First-principles data

Compound  Space group  Theory  Remark  Formation energy [eV per atom]
Sb4Se3SI4  Pm  r²SCAN  doubtful: it includes the strain energy of another functional's geometry  -0.42
MoSi2-type Hf₂Cu  I4/mmm, no. 139  GGA-PBE  -  -0.16